First-principles data

Calculations on cubic YKFr2Br6 (space group Fm-3m) with r²SCAN yield a cell length a of 11.79 Å. With r²SCAN, we obtain for the point defect Ge_Ga in hexagonal Ga3Sc10As3 (space group P-62m) (1 in every 6 substituted) a cell length a of 7.933 Å, a lattice constant c of 5.888 Å, an avg. dopant–NN distance (11 neighbors) of 2.997 Å and a relative change in mean atomic volume of -0.334 %. Calculations on Cu substituting for Co (site 2 of 2) in Co3NiAl4 (space group P4/mmm) (1 in 12) with GGA-PBEsol yield a cell length a of 2.821 Å, a lattice constant c of 11.54 Å, an avg. dopant–NN distance (8 neighbors) of 2.490 Å and a relative change in mean atomic volume of 0.802 %. With r²SCAN, we obtain for the point defect K_Cs (10-fold site) in triclinic CsPH (space group P1) (1 in every 12 substituted) a cell length a of 5.505 Å, a b-axis length of 6.415 Å, a lattice constant c of 6.556 Å, an avg. dopant–NN distance (10 neighbors) of 3.369 Å and a relative change in mean atomic volume of -2.026 %. Calculations on trigonal Mo3TaSe7Te (space group P3m1) with r²SCAN+rVV10 yield a cell length a of 3.373 Å and a lattice constant c of 26.27 Å. Calculations on Ta substituting for Pd in Pd2In3 (space group P-3m1) (1 in 12) with r²SCAN yield a cell length a of 4.589 Å, a lattice constant c of 5.552 Å, an avg. dopant–NN distance (11 neighbors) of 2.915 Å and a relative change in mean atomic volume of 1.530 %. Calculations on trigonal Pb2MgSSe2 (space group P3m1) with HSE yield a cell length a of 4.126 Å, a lattice constant c of 10.32 Å, a density ρ of 6.857 g/cc, an average nearest-neighbor distance of 2.882 Å and a separation of the closest pair of atoms of 2.705 Å. Calculations on the point defect Br_N in rock-salt indium(III) nitride (space group Fm-3m) (1 in every 16 substituted) with r²SCAN yield a cell length a of 4.772 Å, an avg. dopant–NN distance (6 neighbors) of 2.628 Å and a relative change in mean atomic volume of 7.266 %. Calculations on the point defect Pt_Ir in tetragonal IrYAsO (space group P4/nmm) (1 in every 8 substituted) with r²SCAN yield a cell length a of 4.003 Å, a lattice constant c of 8.184 Å, an avg. dopant–NN distance (4 neighbors) of 2.529 Å and a relative change in mean atomic volume of 0.275 %. With r²SCAN+D3(BJ), we obtain for trigonal Zr4S2Se5Te (space group P3m1) a cell length a of 3.777 Å and a lattice constant c of 24.71 Å. With GGA-PBEsol, we obtain for the point defect Pt_Co in monoclinic CoFe3P4 (space group Pm) (1 in every 4 substituted) a cell length a of 5.042 Å, a b-axis length of 3.156 Å, a lattice constant c of 5.631 Å, an avg. dopant–NN distance (10 neighbors) of 2.520 Å and a relative change in mean atomic volume of 2.157 %. With GGA-PBEsol, we obtain for the point defect S_O (3-fold site) in a sheet of MnTeMoO6 (1 in every 24 substituted) (remark: not the ground state) a cell length a of 5.079 Å, a b-axis length of 5.364 Å, a separation of the outermost nuclei along the surface normal of 7.795 Å, an avg. dopant–NN distance (3 neighbors) of 2.370 Å and a per-atom area change ΔA/A_0 of 1.988 %.